Calculations on the reaction O-H* + Zr(NMe2)4 → O-Zr(NMe2)3* + HNMe2 (first ligand exchange) on hydroxylated (111) surface of bixbyite-type In2O3, bearing 3.4 bridging OH groups per square nanometre (1.78 nm² surface cell) with r2SCAN+rVV10 yield a H-N distance at the transition state (a bond that the reaction forms) of 1.41 Å, a Zr-O distance at the transition state (a bond that the reaction forms) of 2.19 Å, a O-H distance at the transition state (a bond that the reaction breaks) of 1.11 Å, a Zr-N distance at the transition state (a bond that the reaction breaks) of 2.23 Å and a lower bound on the transition state's imaginary frequency of 112 cm-1.